{"compound": "non-crystalline In-Ga oxide of metal composition In:Ga = 1:2", "system": "O atom (neighbours Ga at 1.83 Å (which has 4 O), Ga at 1.84 Å (4 O), In at 2.18 Å (2 O); 3.45 Å from the defect) at an O vacancy holding one H (charge -1; as H on metal; the missing O was bonded to 2 In and 1 Ga; nearest metals Ga at 1.6 Å, In at 2.4 Å, In at 2.5 Å, Ga at 3.2 Å and Ga at 3.4 Å)", "method": "r²SCAN", "remark": "not checked against measurements; a learned potential made the glass; metals trap two of the electrons, and in HSE06 such forms are almost never as stable as charge +1; includes a lasting rearrangement of the glass; without the cell's charged background, about 0.2 eV higher per unit of positive charge; with the core hole its sign may differ", "initial-state O 1s core-level binding energy shift relative to the O average in the defect-free film [eV]": 0.34, "initial-state ΔBE(O 1s) vs. the same atom without the defect [eV]": 1.31}
{"compound": "non-crystalline Ga-Zn oxide of metal composition Ga:Zn = 1:2", "system": "O atom (bonded to 1 Ga and 3 Zn; 3.36 Å from the defect) at an O vacancy holding one H (charge -1; as H on metal; the missing O was bonded to 1 Ga and 3 Zn; nearest metals Zn at 1.7 Å, Ga at 1.9 Å, Zn at 1.9 Å, Zn at 2.0 Å and Zn at 3.5 Å)", "method": "r²SCAN", "remark": "not checked against measurements; a learned potential made the glass; it may ionize in a larger cell; metals trap two of the electrons, and in HSE06 such forms are almost never as stable as charge +1; without the cell's charged background, about 0.2 eV higher per unit of positive charge; with the core hole its sign may differ", "initial-state O 1s core-level binding energy shift relative to the O average in the defect-free film [eV]": -0.57, "initial-state ΔBE(O 1s) vs. the same atom without the defect [eV]": -0.26}
{"compound": "non-crystalline In–Ga–Zn oxide with [In]:[Ga]:[Zn] = 1:3:6", "system": "O atom (bonded to 2 Ga and 1 Zn; 2.68 Å from the defect) at an O vacancy holding one H (charge +1; as H on metal; the missing O was bonded to 1 Ga and 3 Zn; nearest metals Zn at 1.6 Å, Ga at 2.3 Å, Zn at 2.5 Å, Ga at 3.0 Å and Zn at 3.2 Å)", "method": "r²SCAN", "remark": "not checked against measurements; a learned potential made the glass; without the cell's charged background, about 0.2 eV higher per unit of positive charge; with the core hole its sign may differ", "initial-state O 1s core-level binding energy shift relative to the O average in the defect-free film [eV]": 0.50, "initial-state ΔBE(O 1s) vs. the same atom without the defect [eV]": -0.04}
{"compound": "non-crystalline In–Ga–Zn oxide with [In]:[Ga]:[Zn] = 3:2:1", "system": "O atom (bonded to 4 In; 2.82 Å from the defect) at an O vacancy with two H 2.1 and 4.1 Å away (charge +2; as one H on metal and a hydroxyl; the missing O was bonded to 1 In and 2 Ga; the metals nearest to the vacant site are Ga at 2.4 Å, In at 2.5 Å, Ga at 2.6 Å, In at 3.2 Å and In at 3.3 Å)", "method": "r²SCAN", "remark": "not checked against measurements; a learned potential made the glass; without the cell's charged background, about 0.2 eV higher per unit of positive charge; with the core hole its sign may differ", "initial-state O 1s core-level binding energy shift relative to the O average in the defect-free film [eV]": 0.77, "initial-state ΔBE(O 1s) vs. the same atom without the defect [eV]": 0.30}
{"compound": "non-crystalline In–Ga–Zn oxide with [In]:[Ga]:[Zn] = 2:1:3", "system": "O atom (bonded to 1 In and 3 Zn; 3.72 Å from the defect) at interstitial H (charge +1; as a hydroxyl; nearest metals Zn at 2.4 Å, In at 2.5 Å, Zn at 2.7 Å, In at 2.7 Å and Ga at 3.0 Å)", "method": "r²SCAN", "remark": "not checked against measurements; a learned potential made the glass; includes a lasting rearrangement of the glass; without the cell's charged background, about 0.2 eV higher per unit of positive charge; with the core hole its sign may differ", "initial-state O 1s core-level binding energy shift relative to the O average in the defect-free film [eV]": 0.27, "initial-state ΔBE(O 1s) vs. the same atom without the defect [eV]": 0.37}
{"compound": "non-crystalline In–Ga–Zn oxide with [In]:[Ga]:[Zn] = 1:3:2", "system": "O atom (bonded to 2 In and 2 Zn; 2.36 Å from the defect) at interstitial H (charge -1; as a hydroxyl; nearest metals Zn at 2.3 Å, Zn at 2.4 Å, Ga at 2.6 Å, In at 2.6 Å and In at 3.0 Å)", "method": "r²SCAN", "remark": "not checked against measurements; a learned potential made the glass; metals trap two of the electrons, and in HSE06 such forms are almost never as stable as charge +1; without the cell's charged background, about 0.2 eV higher per unit of positive charge; with the core hole its sign may differ", "initial-state O 1s core-level binding energy shift relative to the O average in the defect-free film [eV]": -0.61, "initial-state ΔBE(O 1s) vs. the same atom without the defect [eV]": -0.09}
{"compound": "non-crystalline In–Ga–Zn oxide with [In]:[Ga]:[Zn] = 1:1:2", "system": "O atom (bonded to 2 In and 2 Zn; to 2 In and 1 Zn without the defect; 3.08 Å from the defect) at an O vacancy (charge 0; the missing O was bonded to 1 In, 1 Ga and 2 Zn; nearest metals Ga at 1.6 Å, In at 1.6 Å, Zn at 2.7 Å, Zn at 2.9 Å and Ga at 3.1 Å)", "method": "r²SCAN", "remark": "not checked against measurements; a learned potential made the glass; with the core hole its sign may differ", "initial-state O 1s core-level binding energy shift relative to the O average in the defect-free film [eV]": -0.52, "initial-state ΔBE(O 1s) vs. the same atom without the defect [eV]": 0.41}
{"compound": "amorphous In-Ga-Zn oxide (In:Ga:Zn = 10:1:1)", "system": "O atom (bonded to 3 In; 2.38 Å from the defect) at an O vacancy with one H 2.3 Å away (charge -1; as H on metal; the missing O was bonded to 3 In; the metals nearest to the vacant site are In at 1.5 Å, In at 1.9 Å, In at 2.3 Å, In at 3.1 Å and In at 3.5 Å)", "method": "r²SCAN", "remark": "not checked against measurements; a learned potential made the glass; it may ionize in a larger cell; metals trap two of the electrons, and in HSE06 such forms are almost never as stable as charge +1; without the cell's charged background, about 0.2 eV higher per unit of positive charge; with the core hole its sign may differ", "initial-state O 1s core-level binding energy shift relative to the O average in the defect-free film [eV]": -0.04, "initial-state ΔBE(O 1s) vs. the same atom without the defect [eV]": -0.30}
{"compound": "am-In₂O₃", "system": "O atom (bonded to 4 In; 2.26 Å from the defect) at interstitial H (charge -1; as a hydroxyl; nearest metals In at 2.6 Å, In at 2.7 Å, In at 2.7 Å, In at 2.9 Å and In at 2.9 Å)", "method": "r²SCAN", "remark": "not checked against measurements; a learned potential made the glass; metals trap two of the electrons, and in HSE06 such forms are almost never as stable as charge +1; includes a lasting rearrangement of the glass; without the cell's charged background, about 0.2 eV higher per unit of positive charge; with the core hole its sign may differ", "initial-state O 1s core-level binding energy shift relative to the O average in the defect-free film [eV]": -0.18, "initial-state ΔBE(O 1s) vs. the same atom without the defect [eV]": -0.24}
{"compound": "amorphous In-Ga-Zn oxide (In:Ga:Zn = 3:1:2)", "system": "O atom (bonded to 3 In and 1 Zn; 2.80 Å from the defect) at an O vacancy with one H 2.1 Å away (charge -1; as H on metal; the missing O was bonded to 3 In; the metals nearest to the vacant site are In at 1.8 Å, In at 2.1 Å, In at 2.5 Å, In at 3.7 Å and In at 3.7 Å)", "method": "r²SCAN", "remark": "not checked against measurements; a learned potential made the glass; the structure isn't a minimum in HSE06; it may ionize in a larger cell; metals trap two of the electrons, and in HSE06 such forms are almost never as stable as charge +1; without the cell's charged background, about 0.2 eV higher per unit of positive charge; with the core hole its sign may differ", "initial-state O 1s core-level binding energy shift relative to the O average in the defect-free film [eV]": 0.03, "initial-state ΔBE(O 1s) vs. the same atom without the defect [eV]": 0.11}
{"compound": "non-crystalline In-Ga oxide of metal composition In:Ga = 2:1", "system": "O atom (bonded to 2 In and 1 Ga; 2.77 Å from the defect) at an O vacancy (charge +2; the missing O was bonded to 4 In; nearest metals In at 2.3 Å, In at 2.3 Å, In at 2.5 Å, In at 2.7 Å and Ga at 3.8 Å)", "method": "r²SCAN", "remark": "not checked against measurements; a learned potential made the glass; without the cell's charged background, about 0.2 eV higher per unit of positive charge; with the core hole its sign may differ", "initial-state O 1s core-level binding energy shift relative to the O average in the defect-free film [eV]": 0.15, "initial-state ΔBE(O 1s) vs. the same atom without the defect [eV]": 0.48}
{"compound": "non-crystalline In-Ga oxide of metal composition In:Ga = 1:5", "system": "O atom (bonded to 3 Ga; 3.10 Å from the defect) at interstitial H (charge -1; as a hydroxyl; nearest metals Ga at 2.5 Å, Ga at 2.5 Å, Ga at 2.6 Å, Ga at 2.6 Å and Ga at 2.9 Å)", "method": "r²SCAN", "remark": "not checked against measurements; a learned potential made the glass; metals trap two of the electrons, and in HSE06 such forms are almost never as stable as charge +1; includes a lasting rearrangement of the glass; without the cell's charged background, about 0.2 eV higher per unit of positive charge; with the core hole its sign may differ", "initial-state O 1s core-level binding energy shift relative to the O average in the defect-free film [eV]": 0.39, "initial-state ΔBE(O 1s) vs. the same atom without the defect [eV]": 0.02}
{"compound": "non-crystalline Ga-Zn oxide of metal composition Ga:Zn = 1:5", "system": "O atom (bonded to 1 Ga and 2 Zn; 3.34 Å from the defect) (the higher in shift of 2 such) at interstitial H (charge +1; as a hydroxyl; nearest metals Zn at 2.4 Å, Ga at 2.5 Å, Zn at 2.6 Å, Zn at 2.6 Å and Zn at 2.8 Å)", "method": "r²SCAN", "remark": "not checked against measurements; a learned potential made the glass; includes a lasting rearrangement of the glass; without the cell's charged background, about 0.2 eV higher per unit of positive charge; with the core hole its sign may differ", "initial-state O 1s core-level binding energy shift relative to the O average in the defect-free film [eV]": -0.22, "initial-state ΔBE(O 1s) vs. the same atom without the defect [eV]": 0.01}
{"compound": "non-crystalline In-Zn oxide of metal composition In:Zn = 2:1", "system": "O atom (bonded to 4 In; 4.00 Å from the defect) at an O vacancy holding one H (charge +1; as H on metal; the missing O was bonded to 3 In and 1 Zn; nearest metals In at 2.3 Å, In at 2.4 Å, In at 2.4 Å, Zn at 2.7 Å and In at 2.9 Å)", "method": "r²SCAN", "remark": "not checked against measurements; a learned potential made the glass; the structure isn't a minimum in HSE06; includes a lasting rearrangement of the glass; without the cell's charged background, about 0.2 eV higher per unit of positive charge; with the core hole its sign may differ", "initial-state O 1s core-level binding energy shift relative to the O average in the defect-free film [eV]": 0.15, "initial-state ΔBE(O 1s) vs. the same atom without the defect [eV]": 0.01}
{"compound": "non-crystalline In-Zn oxide of metal composition In:Zn = 1:2", "system": "O atom (bonded to 1 In and 3 Zn; 3.04 Å from the defect) at interstitial H (charge -1; as a hydroxyl; nearest metals Zn at 2.3 Å, Zn at 2.5 Å, In at 2.6 Å, In at 2.6 Å and In at 2.8 Å)", "method": "r²SCAN", "remark": "not checked against measurements; a learned potential made the glass; it may ionize in a larger cell; metals trap two of the electrons, and in HSE06 such forms are almost never as stable as charge +1; includes a lasting rearrangement of the glass; without the cell's charged background, about 0.2 eV higher per unit of positive charge; with the core hole its sign may differ", "initial-state O 1s core-level binding energy shift relative to the O average in the defect-free film [eV]": 0.27, "initial-state ΔBE(O 1s) vs. the same atom without the defect [eV]": 0.18}
{"compound": "non-crystalline In-Ga oxide of metal composition In:Ga = 1:1", "system": "O atom (of a hydroxyl; neighbours Ga at 2.03 Å (which has 5 O), Ga at 2.10 Å (5 O), In at 2.31 Å (6 O); H at 0.971 Å; 0.97 Å from the defect) at interstitial H (charge +1; as a hydroxyl; nearest metals Ga at 2.5 Å, In at 2.6 Å, Ga at 2.6 Å, Ga at 2.7 Å and In at 2.8 Å)", "method": "r²SCAN", "remark": "not checked against measurements; a learned potential made the glass; includes a lasting rearrangement of the glass; without the cell's charged background, about 0.2 eV higher per unit of positive charge; with the core hole its sign may differ", "initial-state O 1s core-level binding energy shift relative to the O average in the defect-free film [eV]": 0.74, "initial-state ΔBE(O 1s) vs. the same atom without the defect [eV]": 0.99}
{"compound": "non-crystalline Ga-Zn oxide of metal composition Ga:Zn = 1:1", "system": "O atom (bonded to 1 Ga and 2 Zn; to 2 Ga and 1 Zn without the defect; 2.79 Å from the defect) at interstitial H (charge -1; as H on metal; nearest metals Ga at 1.6 Å, Ga at 2.5 Å, Zn at 2.7 Å, Ga at 2.8 Å and Zn at 3.0 Å)", "method": "r²SCAN", "remark": "not checked against measurements; a learned potential made the glass; usually not the lowest form at this charge; includes a lasting rearrangement of the glass; without the cell's charged background, about 0.2 eV higher per unit of positive charge; with the core hole its sign may differ", "initial-state O 1s core-level binding energy shift relative to the O average in the defect-free film [eV]": -0.63, "initial-state ΔBE(O 1s) vs. the same atom without the defect [eV]": -0.43}
{"compound": "non-crystalline In–Ga–Zn oxide with [In]:[Ga]:[Zn] = 1:4:1", "system": "O atom (bonded to 1 In and 3 Ga; to 1 In and 2 Ga without the defect; 3.20 Å from the defect) at an O vacancy holding one H (charge +1; as H on metal; the missing O was bonded to 2 Ga; nearest metals Ga at 1.8 Å, Ga at 2.4 Å, Zn at 2.7 Å, Ga at 2.9 Å and Zn at 3.0 Å)", "method": "r²SCAN", "remark": "not checked against measurements; a learned potential made the glass; without the cell's charged background, about 0.2 eV higher per unit of positive charge; with the core hole its sign may differ", "initial-state O 1s core-level binding energy shift relative to the O average in the defect-free film [eV]": 0.20, "initial-state ΔBE(O 1s) vs. the same atom without the defect [eV]": 0.14}
{"compound": "non-crystalline In-Ga oxide of metal composition In:Ga = 3:1", "system": "O atom (neighbours In at 2.09 Å (which has 5 O), In at 2.11 Å (6 O), In at 2.27 Å (6 O), In at 2.40 Å (6 O); 2.71 Å from the defect) at interstitial H (charge -1; as H on metal; nearest metals Ga at 1.6 Å, In at 2.4 Å, In at 3.1 Å, In at 3.3 Å and Ga at 3.6 Å)", "method": "r²SCAN", "remark": "not checked against measurements; a learned potential made the glass; usually not the lowest form at this charge; includes a lasting rearrangement of the glass; without the cell's charged background, about 0.2 eV higher per unit of positive charge; with the core hole its sign may differ", "initial-state O 1s core-level binding energy shift relative to the O average in the defect-free film [eV]": -0.37, "initial-state ΔBE(O 1s) vs. the same atom without the defect [eV]": -0.35}
{"compound": "non-crystalline In-Zn oxide of metal composition In:Zn = 1:1", "system": "O atom (bonded to 2 In and 2 Zn; 3.05 Å from the defect) at interstitial H (charge -1; as H on metal; nearest metals Zn at 1.7 Å, Zn at 1.7 Å, Zn at 2.1 Å, In at 3.4 Å and Zn at 3.5 Å)", "method": "r²SCAN", "remark": "not checked against measurements; a learned potential made the glass; usually not the lowest form at this charge; includes a lasting rearrangement of the glass; without the cell's charged background, about 0.2 eV higher per unit of positive charge; with the core hole its sign may differ", "initial-state O 1s core-level binding energy shift relative to the O average in the defect-free film [eV]": 0.09, "initial-state ΔBE(O 1s) vs. the same atom without the defect [eV]": -0.17}
{"compound": "non-crystalline In–Ga–Zn oxide with [In]:[Ga]:[Zn] = 4:2:3", "system": "O atom (bonded to 3 In and 1 Zn; 3.40 Å from the defect) at an O vacancy holding one H (charge -1; as H on metal; the missing O was bonded to 2 In and 1 Ga; nearest metals In at 1.8 Å, In at 1.8 Å, Ga at 2.1 Å, In at 3.1 Å and Ga at 3.2 Å)", "method": "r²SCAN", "remark": "not checked against measurements; a learned potential made the glass; it may ionize in a larger cell; metals trap two of the electrons, and in HSE06 such forms are almost never as stable as charge +1; without the cell's charged background, about 0.2 eV higher per unit of positive charge; with the core hole its sign may differ", "initial-state O 1s core-level binding energy shift relative to the O average in the defect-free film [eV]": 0.21, "initial-state ΔBE(O 1s) vs. the same atom without the defect [eV]": 0.01}
{"compound": "non-crystalline In-Zn oxide of metal composition In:Zn = 1:5", "system": "O atom (bonded to 4 Zn; 3.55 Å from the defect) at an O vacancy with one H 2.7 Å away (charge -1; as H on metal; the missing O was bonded to 4 Zn; the metals nearest to the vacant site are Zn at 1.6 Å, Zn at 1.7 Å, Zn at 1.7 Å, Zn at 2.8 Å and Zn at 3.1 Å)", "method": "r²SCAN", "remark": "not checked against measurements; a learned potential made the glass; metals trap two of the electrons, and in HSE06 such forms are almost never as stable as charge +1; without the cell's charged background, about 0.2 eV higher per unit of positive charge; with the core hole its sign may differ", "initial-state O 1s core-level binding energy shift relative to the O average in the defect-free film [eV]": 0.11, "initial-state ΔBE(O 1s) vs. the same atom without the defect [eV]": -0.02}
{"compound": "amorphous InGaZnO4 (cooled at 3 K/ps)", "system": "O atom (bonded to 2 In and 1 Zn; 2.63 Å from the defect) at an O vacancy with one H 2.3 Å away (charge -1; as H on metal; the missing O was bonded to 2 In and 1 Ga; the metals nearest to the vacant site are Ga at 1.4 Å, In at 1.8 Å, In at 2.2 Å, Ga at 3.3 Å and Zn at 3.5 Å)", "method": "r²SCAN", "remark": "not checked against measurements; a learned potential made the glass; metals trap two of the electrons, and in HSE06 such forms are almost never as stable as charge +1; without the cell's charged background, about 0.2 eV higher per unit of positive charge; with the core hole its sign may differ", "initial-state O 1s core-level binding energy shift relative to the O average in the defect-free film [eV]": -0.28, "initial-state ΔBE(O 1s) vs. the same atom without the defect [eV]": -0.16}
{"compound": "non-crystalline In-Zn oxide of metal composition In:Zn = 5:1", "system": "O atom (bonded to 4 In; 3.23 Å from the defect) at interstitial H (charge +1; as a hydroxyl; nearest metals In at 2.6 Å, In at 2.8 Å, In at 2.9 Å, In at 2.9 Å and In at 3.1 Å)", "method": "r²SCAN", "remark": "not checked against measurements; a learned potential made the glass; without the cell's charged background, about 0.2 eV higher per unit of positive charge; with the core hole its sign may differ", "initial-state O 1s core-level binding energy shift relative to the O average in the defect-free film [eV]": 0.22, "initial-state ΔBE(O 1s) vs. the same atom without the defect [eV]": 0.34}